DFT-LDA predicts that Ti4RbCsC2P2 [I4mm, no. 107] (remark: doubtful: it includes the strain energy of another functional's geometry) has a formation energy referenced to the P4mm phases of RbTi2CP and CsTi2CP of 4.394 meV per atom.